First-principles data

Q: What does r²SCAN give for rutile F2Mn (space group P42/mnm, tetragonal)?
A: The calculated E_g^dir is 3.05 eV.
Experiment gives F2Mn (P42/mnm) a band gap of 9.0 eV (rutile).